Simulation summary

HSE run on monoclinic PuLaH₅ (Cc, no. 9) (remark: HSE06 closes the semilocal gap, though in our runs on magnetic salts it nearly always widened so narrow a gap, so its electrons may have settled in another state) finished: calculated VBM–CBM gap = 0.0 eV